Computed values

- In2AlGa2As4Sb [Cm]: PET-OMAD-S (machine-learned potential) formation energy -0.2 eV/atom
- Ga₂InAs₃ [Cmc2₁], (010) surface plane, thickness t = 7.1 Å: r2SCAN E_surf 0.6 J m-2
- Hf₃S₅Se [P3m1], neutral V(S) (site 2 of 5), 36 atoms per supercell, pure elements as reference: MACE-MPA-0+D3(BJ) (machine-learned potential) energy of formation 3.8 eV
- Bi2P2Te2S [P2/m]: PBEsol cell volume per atom 25 Å³/atom
- YKC₄ [C2/m], (010) surface plane, thickness t = 7.7 Å: LDA (remark: doubtful: it includes the strain energy of another functional's geometry) E_surf 0.7 J m-2
- Hf2AlTiC4 [Pmmm], neutral Hf-on-Ti antisite, 32-atom cell, from the pure elements: PBE (remark: doubtful: it includes the strain energy of another functional's geometry) energy of formation 0.1 eV
- Ta₂LiKO₆ [R3], W(Ta) (site 2 of 2), 1 of 8 replaced: PBE a 5.619 Å, lattice constant c 14.02 Å, average bond length at the dopant site (6 nearest neighbors) 1.967 Å, relative change in volume per atom -0.999 %
- CrOBr (chromium oxybromide), 2D form: r2SCAN calculated bandgap energy 1.2 eV
- Sb₈Te₅S₇ [Pm]: PBE+D3(BJ) electron band mass 0.28 m_0
- WMoSTe3 [C2/m], sheet, 1 layer: PBE (remark: doubtful) electron affinity (EA) 3.4 eV
- TiZrHfN₃ [P3m1]: PBE a 3.169 Å, lattice constant c 7.711 Å
- ZrSiO₄ (zirconium silicate), (001)-oriented film, about 8 Å thick, with selenium in place of the outermost oxygen: PBEsol ionization energy 4.8 eV
- HfSiO₄ (hafnium silicate) [F-43m], Ag(Si), 1 of 4 replaced: PBEsol average bond length at the dopant site (4 nearest neighbors) 1.940 Å
- CdZnBr4 [C2/m]: PET-OMAD-S+D3(BJ) (machine-learned potential) bulk modulus B0 27 GPa
- Cs₂O (caesium oxide) [Pnnm], (001) surface plane, thickness t = 6.3 Å: PBEsol+D3 electron affinity (EA) 0.4 eV; vs experiment: Cs2O (R-3m): electron affinity 0.6 eV (n-type)
- CdTe (cadmium telluride), (10-10)-oriented film, film thickness ~12 Å: revTPSS ionization energy 5.3 eV
- Ga2Al2Se3S3 [Cm]: PBEsol average distance d_avg from S to the 3 nearest atoms 2.404 Å, average distance d_avg from Se to the 3 nearest atoms 2.463 Å
- Rb2CdCl4 [I4/mmm]: PBE electron band mass 0.50 m_0
- tetragonal WSi2 [I4/mmm], (100) surface, 6.5 Å film: PBE E_surf 2.7 J m-2
- 1T-TiSe2 [P-3m1], sheet, 5 layers: rev-vdW-DF2 WF 5.5 eV
- Ga₂AlInO₆ [R3]: SevenNet-l3i5 (machine-learned potential) formation energy -2.0 eV/atom
- Al₈TiTa [P2/m], Pb(Al) (site 1 of 4), 1 of 32 replaced: PBE electronic DOS in a window of about ±0.4 eV centered on the Fermi energy 0.530 states/eV per atom
- Mo₂NbTi [Imm2], (010) surface plane, thickness t = 6.7 Å: PBEsol (remark: doubtful: it includes the strain energy of another functional's geometry) E_surf 2.9 J m-2
- In₂Ca [P6₃/mmc], (11-20) surface plane, thickness t = 7.3 Å: r2SCAN WF 3.9 eV
- ZnAl₇Th₄ [P2/m], long dopant–dopant distance: r2SCAN+SOC (remark: doubtful: it includes the strain energy of another functional's geometry) pair interaction energy E_int (negative values indicate attraction) 0.001 eV
- Pb₄S₃Se [R-3m], (11-20) surface plane, thickness t = 6.3 Å: PBE WF 4.2 eV
- TaSiC₂ [P6₃mc], P(C) (next to 4 Ta), 1 of 24 replaced: PBEsol electronic DOS in a window of about ±0.4 eV centered on the Fermi energy 0.291 states/eV per atom
- Zn₂MgHgS₂Se₂ [Ima2]: MACE-MPA-0 (machine-learned potential) shear modulus (VRH average) 19.57 GPa, Young's modulus E in the Hill approximation 52.19 GPa, maximum phonon frequency at Γ (simulation cell) 302.7 cm⁻¹, mixing energy relative to HgZn₃S₂Se₂ and HgMg₃S₂Se₂ in the Amm2 structure 10.19 meV per atom
- Zn₂MgO₃ [C2]: rigid-ion Morse (force field) cell volume per atom 12 Å³/atom
- Cu₂BaSe₂ [I4/mmm], neutral Seᵢ, 25 atoms per supercell, pure elements as reference: PET-MAD-S 1.6+D3(BJ) (machine-learned potential) energy of formation 1.8 eV
- Bi₂Sb₂Se₃Te₃ [C2/m], (010) surface plane, thickness t = 8.4 Å: LDA (remark: doubtful: it includes the strain energy of another functional's geometry) E_surf 0.6 J m-2
- Zr2N [P42/mnm], (100) surface, 13.4 Å film: LDA WF 3.5 eV